Computed values

When Sc4In2CN (P-3m1, trigonal) is calculated with r2SCAN, the Sc–N nearest-neighbor distance is 2.25 angstrom, the Sc–C nearest-neighbor distance is 2.27 angstrom and the Sc–In nearest-neighbor distance is 3.16 angstrom.